HSE12 run on Ni9Pb2Ge in P-3m1 (remark: doubtful: it includes the strain energy of another functional's geometry) finished: ΔE_mix vs. Pm-3m Ni3Ge and Pm-3m Ni3Pb = 27.64 meV/atom